We ran a calculation of effective masses (r²SCAN on HSE06's structure, without spin-orbit coupling) on Pb$_{2}$ThO$_{4}$ [#139] and found that its lowest hole effective mass in any crystal direction is 0.55 mₑ, its largest principal effective mass of holes is 2.13 mₑ, its energy separation between the highest and second-highest valence bands at the VBM k-point is 1.08 eV, its smallest vertical gap to the next band up among states near the conduction band edge is 3.18 eV and its minimum energy spacing between the highest and second-highest valence bands near the band edge is 0.71 eV.
We ran a calculation of effective masses (r²SCAN on LDA's structure, without spin-orbit coupling) on Cd2SnSe3 [R3m] and found that its lowest hole effective mass in any crystal direction is 0.62 mₑ, its largest principal effective mass of holes is 0.68 mₑ, its m*$_{DOS}$,h is 3.17 mₑ, its energy separation between the highest and second-highest valence bands at the VBM k-point is 1.40 eV, its minimum energy spacing between the highest and second-highest valence bands near the band edge is 1.02 eV and its average effective mass of the heavier carrier is 0.64 mₑ.
When SrTiO$_{3}$ [#167] is calculated with a calculation of effective masses (r²SCAN on HSE06's structure, without spin-orbit coupling), the lowest hole effective mass in any crystal direction is 1.90 mₑ, the largest principal effective mass of holes is 1.90 mₑ, the energy separation between the highest and second-highest valence bands at the VBM k-point is 0.00 eV, the smallest vertical gap to the next band up among states near the conduction band edge is 0.00 eV and the minimum energy spacing between the highest and second-highest valence bands near the band edge is 0.00 eV.
We ran a calculation of effective masses (r²SCAN on HSE06+D3's structure, without spin-orbit coupling) on NbO2Cl [P21/m] and found that its lowest hole effective mass in any crystal direction is 2.91 mₑ, its largest principal effective mass of holes is 11.13 mₑ, its energy separation between the highest and second-highest valence bands at the VBM k-point is 0.00 eV, its smallest vertical gap to the next band up among states near the conduction band edge is 0.17 eV and its minimum energy spacing between the highest and second-highest valence bands near the band edge is 0.00 eV.
We ran a calculation of effective masses (r²SCAN on HSE06's structure, without spin-orbit coupling) on Ba$_{2}$LuAsO$_{6}$ [#225] and found that its lowest hole effective mass in any crystal direction is 2.64 mₑ, its largest principal effective mass of holes is 2.64 mₑ, its energy separation between the highest and second-highest valence bands at the VBM k-point is 0.00 eV, its smallest vertical gap to the next band up among states near the conduction band edge is 1.41 eV, its minimum energy spacing between the highest and second-highest valence bands near the band edge is 0.00 eV and its abs(E$_{c}$↑ − E$_{c}$↓) is 0.00 eV.
We ran a calculation of effective masses (r²SCAN on PBE0's structure, without spin-orbit coupling) on AgNbO$_{3}$ [#148] and found that its lowest hole effective mass in any crystal direction is 2.05 mₑ, its largest principal effective mass of holes is 3.82 mₑ, its m*$_{DOS}$,h is 10.13 mₑ, its energy separation between the highest and second-highest valence bands at the VBM k-point is 0.16 eV and its minimum energy spacing between the highest and second-highest valence bands near the band edge is 0.00 eV.
When TlCdBO$_{3}$ [#198] is calculated with a calculation of effective masses (r²SCAN on HSE06's structure, without spin-orbit coupling), the lowest hole effective mass in any crystal direction is 3.80 mₑ, the largest principal effective mass of holes is 3.80 mₑ, the energy separation between the highest and second-highest valence bands at the VBM k-point is 0.24 eV, the smallest vertical gap to the next band up among states near the conduction band edge is 0.00 eV, the minimum energy spacing between the highest and second-highest valence bands near the band edge is 0.00 eV and the abs(E$_{c}$↑ − E$_{c}$↓) is 0.00 eV.
When LuCl3 [R-3] is calculated with a calculation of effective masses (r²SCAN on HSE06+D3's structure, without spin-orbit coupling), the lowest hole effective mass in any crystal direction is 0.74 mₑ, the largest principal effective mass of holes is 3.80 mₑ, the energy separation between the highest and second-highest valence bands at the VBM k-point is 0.26 eV, the smallest vertical gap to the next band up among states near the conduction band edge is 0.06 eV, the minimum energy spacing between the highest and second-highest valence bands near the band edge is 0.16 eV and the larger of mean m$_{e}$* and mean m$_{h}$* at the r²SCAN level is 1.84 mₑ.